Computed values

Task: estimate the PBEsol ΔSCF on r²SCAN+rVV10 geometries result for a Hf atom (bonded to 4 N, and to F of the surface) of intact adsorbed Hf(NMe2)4 on amorphous HfO2 with 6.7 F per nm² (coverage 0.84 per nm²) (remark: its lab check passed, but had no case like this; one small patch, and a learned potential made the glass; the surface is metastable, as it has a lower form; less sure for a transition metal in a compound).
Answer: XPS chemical shift of Hf 4f7/2 from the substrate component -0.24 eV